Relaxed structures from a DFT study of the aqueous cleavage of the Sn-O bond of Sn(CH3)2(OH)-OSn(OH)2CH3 (a cluster model of a tin-oxo resist) by H2O2 (keeping its O-O bond); 3 further explicit waters

They can include metastable forms and fragments. Learned potentials proposed many of the starting structures.

The reactants' complex (3 C, 20 H, 9 O and 2 Sn atoms, singlet), relaxed in B3LYP-D4 in a continuum of water:
34
pbc="F F F"
C 2.23 2.154 0.458
Sn 0.936 1.169 -0.913
O 0.518 1.844 -2.771
O -0.799 2.708 -0.307
O -0.455 -0.138 -0.34
Sn -1.098 -0.5 1.545
C -2.798 -1.774 1.387
C 0.409 -0.241 3.036
O -1.993 1.41 1.601
O 0.802 -2.575 -1.623
O -0.501 -2.077 -2.008
O 0.221 -2.703 1.08
O 2.121 -0.338 -1.725
O -0.266 -0.367 -4.272
H 3.156 1.571 0.543
H 2.437 3.161 0.071
H 1.712 2.212 1.424
H -0.146 2.551 -2.737
H -1.294 2.289 0.478
H -2.786 -2.233 0.389
H -3.708 -1.172 1.517
H -2.744 -2.555 2.158
H 1.366 -0.076 2.522
H 0.47 -1.143 3.661
H 0.156 0.634 3.65
H -1.875 1.835 2.465
H 1.388 -1.747 -1.717
H -0.007 0.455 -3.795
H 1.034 -2.751 1.605
H 0.522 -2.715 0.138
H 2.421 -0.12 -2.621
H -0.474 3.57 -0.001
H -0.338 -1.03 -3.553
H -0.619 -1.31 -1.343

The products' complex (3 C, 20 H, 9 O and 2 Sn atoms, singlet), relaxed in B3LYP-D4 in a continuum of water:
34
pbc="F F F"
C 1.171 0.466 3.808
Sn -0.071 0.262 2.093
O -0.609 -1.52 1.297
O -0.326 1.755 0.749
O 1.806 -0.191 0.866
Sn 0.053 -0.083 -2.592
C 1.048 -0.154 -4.473
C -1.992 -0.417 -2.09
O 0.665 1.656 -1.753
O 1.135 -1.41 -1.378
O 0.289 -2.517 -0.963
O -3.435 -1.385 1.743
O 2.991 1.876 -0.421
O -1.998 0.596 2.826
H 1.924 1.236 3.59
H 1.658 -0.5 3.994
H 0.549 0.76 4.664
H -1.575 -1.655 1.396
H -1.176 2.196 0.904
H 0.897 -1.145 -4.922
H 0.632 0.626 -5.126
H 2.118 0.026 -4.298
H -2.311 -1.395 -2.475
H -2.593 0.385 -2.541
H -2.075 -0.39 -0.995
H 0.235 1.748 -0.862
H 1.584 -0.678 0.017
H -0.087 -2.173 -0.095
H -3.035 -0.62 2.241
H 2.224 1.819 -1.055
H 2.314 0.603 0.55
H 3.762 1.569 -0.921
H -2.002 0.637 3.795
H -3.771 -1.984 2.426

An intermediate (3 C, 20 H, 9 O and 2 Sn atoms, singlet), relaxed in B3LYP-D4 in a continuum of water:
34
pbc="F F F"
C 0.381 2.027 2.613
Sn 1.018 1.526 0.646
O 2.617 0.317 0.286
O -0.309 1.822 -0.895
O 0.018 -0.441 0.716
Sn -0.004 -1.905 -0.787
C -0.673 -3.727 0.085
C 1.073 -1.293 -2.518
O 2.089 3.218 0.138
O -1.877 0.004 -2.177
O -1.946 -1.176 -1.327
O -2.723 -0.14 1.069
O -2.662 2.556 0.319
O 2.181 -2.251 0.187
H 0.688 3.058 2.834
H -0.712 1.932 2.65
H 0.845 1.326 3.32
H 3.42 0.82 0.077
H -0.021 2.55 -1.469
H -0.517 -3.66 1.171
H -0.088 -4.559 -0.331
H -1.739 -3.859 -0.141
H 1.405 -0.258 -2.364
H 1.939 -1.955 -2.648
H 0.405 -1.352 -3.387
H 2.487 3.151 -0.743
H -1.331 0.659 -1.662
H -2.641 -0.543 0.168
H -0.919 -0.3 1.005
H -2.803 0.825 0.891
H -2.429 3.151 1.048
H -1.805 2.375 -0.143
H 2.131 -2.595 1.094
H 2.503 -1.303 0.275

An intermediate (3 C, 20 H, 9 O and 2 Sn atoms, singlet), relaxed in B3LYP-D4 in a continuum of water:
34
pbc="F F F"
C -1.392 1.327 -3.214
Sn -1.447 1.184 -1.101
O -2.104 2.744 -0.029
O -2.654 -0.35 -0.543
O 0.264 0.764 -0.185
Sn 0.463 0.728 1.843
C -1.226 -0.174 2.787
C 2.546 0.792 2.289
O -0.227 2.685 2.055
O 2.13 -2.284 0.677
O 0.925 -1.83 1.321
O -0.98 -2.552 -0.363
O 2.056 -0.613 -1.42
O 0.384 -2.295 -2.77
H -1.118 0.338 -3.604
H -0.64 2.079 -3.49
H -2.39 1.623 -3.563
H -1.498 2.838 0.75
H -3.02 -0.2 0.344
H -1.311 -1.229 2.5
H -2.117 0.382 2.462
H -1.112 -0.088 3.877
H 3.098 0.723 1.342
H 2.806 -0.054 2.939
H 2.769 1.743 2.791
H 0.459 3.339 1.853
H 2.222 -1.658 -0.095
H 0.188 -2.14 0.7
H -0.539 -2.518 -1.245
H -1.621 -1.799 -0.388
H 1.382 0.003 -0.982
H 2.799 -0.063 -1.709
H 1.044 -1.65 -2.418
H -0.141 -1.793 -3.412

An intermediate (3 C, 20 H, 9 O and 2 Sn atoms, singlet), relaxed in B3LYP-D4 in a continuum of water:
34
pbc="F F F"
C -1.22 1.184 -3.363
Sn -1.229 0.264 -1.445
O -1.36 2.494 -0.509
O -2.854 0.036 -0.276
O 0.451 0.176 -0.36
Sn 0.608 0.19 1.673
C -0.795 -1.081 2.654
C 2.644 0.629 2.118
O -0.288 2.07 1.826
O 2.087 -1.848 -0.537
O 1.616 -2.18 0.787
O -0.564 -3.489 0.084
O 2.136 2.025 -1.452
O -1.169 -1.767 -1.83
H -1.332 0.403 -4.125
H -0.26 1.706 -3.479
H -2.053 1.898 -3.407
H -0.796 3.117 -0.994
H -3.15 0.891 0.072
H -1.556 -1.378 1.922
H -1.258 -0.515 3.475
H -0.276 -1.966 3.045
H 3.095 1.105 1.237
H 3.177 -0.3 2.36
H 2.672 1.319 2.973
H -0.966 2.088 2.519
H 1.51 -1.047 -0.722
H 0.806 -2.747 0.587
H -0.84 -2.872 -0.659
H -0.367 -4.334 -0.347
H 2.825 2.196 -0.793
H -1.879 -2.047 -2.427
H 1.544 1.356 -1.024
H -0.958 2.424 0.419

An intermediate (3 C, 20 H, 9 O and 2 Sn atoms, singlet), relaxed in B3LYP-D4 in a continuum of water:
34
pbc="F F F"
C 0.205 2.451 2.338
Sn 0.864 1.919 0.385
O 2.436 0.681 0.03
O -0.353 2.053 -1.241
O -0.228 -0.047 0.561
Sn 0.105 -1.646 -0.777
C -1.195 -3.217 -0.167
C 0.821 -0.978 -2.666
O 1.9 3.635 -0.119
O -2.133 0.556 -2.446
O -2.187 -0.656 -1.669
O -2.925 0.339 0.695
O 0.821 -1.463 2.724
O 1.827 -2.111 0.277
H 0.578 1.699 3.046
H 0.598 3.446 2.586
H -0.893 2.456 2.338
H 3.224 1.197 -0.203
H -0.179 2.868 -1.736
H -1.938 -2.796 0.526
H -0.595 -3.985 0.341
H -1.698 -3.64 -1.046
H 0.918 0.114 -2.638
H 1.8 -1.445 -2.833
H 0.109 -1.278 -3.447
H 2.28 3.586 -1.01
H -1.426 1.106 -1.979
H -2.668 -0.37 -0.841
H -1.945 0.261 0.809
H -3.307 -0.268 1.347
H 1.464 -0.931 3.215
H 0.02 -0.414 1.445
H 1.323 -1.821 1.945
H 2.375 -1.302 0.21

An intermediate (3 C, 20 H, 9 O and 2 Sn atoms, singlet), relaxed in B3LYP-D4 in a continuum of water:
34
pbc="F F F"
C 0.884 3.247 -0.222
Sn 1.503 1.288 -0.792
O 0.527 0.128 -2.172
O -2.149 0.954 -2.161
O -0.028 0.403 0.554
Sn -0.683 -1.485 1.166
C -1.737 -2.458 -0.406
C 0.547 -2.062 2.807
O -2.341 -0.627 2.103
O 1.413 -2.229 -0.103
O 1.337 -2.35 -1.536
O -2.592 1.558 0.59
O 2.697 -0.007 0.235
O 3.059 1.637 -2.112
H -0.199 3.322 -0.387
H 1.118 3.382 0.842
H 1.426 3.976 -0.838
H 0.9 0.287 -3.055
H -1.217 0.639 -2.171
H -1.616 -1.863 -1.32
H -2.797 -2.512 -0.123
H -1.325 -3.464 -0.555
H 0.647 -3.156 2.818
H 0.073 -1.712 3.734
H 1.532 -1.594 2.681
H -2.135 -0.354 3.011
H 2.059 -1.46 0.046
H -2.67 0.806 1.241
H -0.819 0.99 0.553
H -2.32 1.193 -1.229
H 3.605 0.042 -0.107
H 3.097 2.575 -2.354
H -2.755 2.373 1.087
H 0.959 -1.466 -1.823

The products' complex (3 C, 20 H, 9 O and 2 Sn atoms, singlet), relaxed in B3LYP-D4 in a continuum of water:
34
pbc="F F F"
C 0.756 0.215 4.079
Sn -0.508 0.046 2.374
O -1.06 -1.775 1.652
O -0.685 1.544 1.02
O 1.319 -0.477 1.134
Sn -0.756 -0.47 -2.277
C 0.002 -0.586 -4.264
C -2.704 -0.887 -1.518
O -0.141 1.342 -1.621
O 0.555 -1.623 -1.121
O -0.131 -2.793 -0.598
O 2.438 1.897 -1.927
O 3.051 1.513 0.69
O -2.423 0.468 3.03
H 1.521 0.972 3.861
H 1.229 -0.762 4.252
H 0.151 0.512 4.946
H -2.016 -1.895 1.765
H -1.506 2.037 1.177
H -0.561 0.11 -4.901
H 1.064 -0.303 -4.236
H -0.11 -1.614 -4.635
H -2.944 -1.944 -1.696
H -3.424 -0.239 -2.035
H -2.695 -0.672 -0.441
H -0.343 1.442 -0.653
H 1.092 -0.85 0.232
H -0.514 -2.444 0.263
H 2.823 1.19 -2.467
H 2.807 2.328 1.156
H 1.955 0.279 0.991
H 2.885 1.704 -0.271
H -2.59 0.062 3.895
H 1.465 1.671 -1.856

A reactant or product on its own (2 C, 8 H, 3 O and 1 Sn atoms, singlet), relaxed in B3LYP-D4 in a continuum of water:
14
pbc="F F F"
C 1.874 -1.212 -0.353
Sn 0.183 0.043 -0.008
C -0.624 0.779 1.82
O 0.263 1.695 -1.185
O -1.316 -1.037 -0.964
O -2.59 -0.356 -0.787
H 1.729 -2.159 0.185
H 1.955 -1.395 -1.434
H 2.773 -0.699 0.016
H -0.999 -0.068 2.411
H -1.443 1.472 1.583
H 0.17 1.302 2.371
H 0.72 1.518 -2.023
H -2.696 0.116 -1.632
